Computed values

According to MACE-MPA-0 (machine-learned potential), tetragonal YBiSe [P4/nmm] has a B0 of 64 GPa.
At the PET-MAD-S 1.6 (machine-learned potential) level, orthorhombic SrCaZnAs2 [Cmc21] shows a B0 of 46 GPa.
At the MACE-MPA-0 (machine-learned potential) level, orthorhombic Y6BiSb2O6 [Fmmm] shows a B0 of 82 GPa.
According to PET-OMat-S (machine-learned potential), orthorhombic Mn6Fe2Co3Ge [Amm2] has a B0 of 123 GPa.
According to MACE-MPA-0 (machine-learned potential), tetragonal Nb4Mn5Al [P4/mmm] has a B0 of 195 GPa.
At the hybrid DFT (HSE06) level, Ba3CaO4 [Pm-3m] shows a B0 of 81 GPa.
At the DFT (LDA) level, tetragonal AgCuAl2Te4 [I-42m] shows a B0 of 60 GPa.
According to MACE-MPA-0 (machine-learned potential), ZrPt7Ge2 [I4/mmm] has a B0 of 193 GPa.
At the MACE-MPA-0 (machine-learned potential) level, tetragonal CoCu [P4/nmm] shows a B0 of 142 GPa.
According to PET-MAD-S 1.6 (machine-learned potential), trigonal VMo3Ga2C2 [P3m1] has a B0 of 171 GPa.
According to DFT-PBEsol, cubic Co4GaSe8 [F-43m] has a B0 of 70 GPa.
According to PET-OMat-S (machine-learned potential), orthorhombic Sr2Pd3ZnAl2Ga2 [I212121] has a B0 of 70 GPa.